DFT results

formula, space group, theory, formation energy from the elements [eV atom⁻¹]
AgMg2Ga intermetallic, "R3m, #160", DFT (r2SCAN), -0.08